Simulation summary

compound  symmetry  case  functional  remark  result
PdNiSn  P-62m  (10-10) surface, 6.1 Å film  PBEsol  -  DOS within ~0.2 eV of EF 0.461 states/eV per atom
ordered In0.125Ga0.875P0.75As0.25  Cm  -  r2SCAN+rVV10  -  formation enthalpy -0.46 eV atom⁻¹
O1-NiO2  P-3m1  -  PBEsol+DMFT  -  largest long-lived d-shell local moment in the paramagnetic state 0.000 μ_B; max. instantaneous d moment 1.195 μ_B
WMo2O6  P42/mnm  (001) surface, 12.1 Å film  PBEsol+DMFT  -  largest long-lived d-shell local moment in the paramagnetic state 0.323 μ_B; max. instantaneous d moment 1.692 μ_B; effective mass enhancement 1.287
Mo15Nb  Pm-3m  v_Mo[0] (site 2 of 4), 32-atom supercell  r²SCAN  -  DOS within ~0.4 eV of EF 0.580 states/eV per atom
SrGeN2  P21/c  (001)-oriented surface, 13.1 Å thick film  LDA  doubtful: it includes the strain energy of another functional's geometry  surface energy γ 1.32 J/m2
PdBaO3  P63mc  (10-10)-oriented surface, 9.8 Å thick film  r²SCAN  -  ionisation energy 3.99 eV
Pt2YGe  Pnma  Si_Ge, 1 in every 8 substituted  r²SCAN  -  cell parameter a 7.354 Å; lattice parameter b 7.033 Å; lattice constant c 5.609 Å; average bond length at the dopant site (9 nearest neighbors) 2.679 Å; lattice volume change on a per-atom basis -0.506 %
Y2Rh3Si  P63/mmc  (10-10) surface, 4.7 Å film  SG4  -  computed band gap Eg 0.00 eV
dittmarite-type KH2CoPO5  -  Si_P, 1 in every 4 substituted  PBEsol  -  ΔE_sub -0.29 eV
SnAuCa4N2  Amm2  (010)-oriented surface, 3.5 Å thick film  HSE06  -  computed band gap Eg 0.00 eV
RuLiRbF6  P312  (11-20)-oriented surface, 5.3 Å thick film  HSEsol  doubtful: the run may have ended in a false, metastable or unconverged electronic or spin state  total magnetic moment per atom 0.22 μB/atom
Pd9Fe2Mg  P4/mmm  Pd_Mg[0], vs. pure elements, 48 atoms/cell  r²SCAN  -  formation energy E_f 1.64 eV
MoTaSi  Ima2  -  vdW-DF-cx  -  computed band gap Eg 0.00 eV
Al3IrMg2  R-3m  v_Ir[0], vs. pure elements, 24 atoms/cell  PBEsol  -  formation energy E_f 2.35 eV
wurtz-stannite Cu2MgSiS4  -  W_Cu, 1 in every 8 substituted  r²SCAN  -  ΔE_sub 4.92 eV
Zn4YMg  P6/mmm  Sn_Mg, 1 in every 6 substituted  HSE06  doubtful: it relaxed to a cell whose proportions differ from the given one's by over 8%  ΔE_sub 0.20 eV
GaCoRuZr  F-43m  v_Ga[0], 32-atom supercell  HSE06  -  DOS within ~0.4 eV of EF 0.308 states/eV per atom
ordered Ta0.5Nb0.5P  Pc  -  PBEsol  -  volume per atom 15.5 Å³ per atom
Co7Zr4Ge6  Im-3m  -  r²SCAN  -  DOS within ~0.4 eV of EF 0.526 states/eV per atom
Y5Bi4Se  I4/m  (110) surface, 6.9 Å film  HSE06  doubtful: it includes the strain energy of another functional's geometry  surface energy γ 0.83 J/m2
ordered Li2RhAl0.75Ga0.25  P-43m  -  PBEsol  doubtful  extinction coefficient at 589 nm 3.735
kesterite Cu2ZnGeS4  I-4  Ru substituting for Zn, 1 in 4  PBEsol  -  net spin magnetization integrated over the cell 2 μ_B; largest on-site spin moment 0.892 μ_B
GaCuGe  F-43m  Cd_Ga, 1 in every 8 substituted  HSE06  -  DOS within ~0.4 eV of EF 0.307 states/eV per atom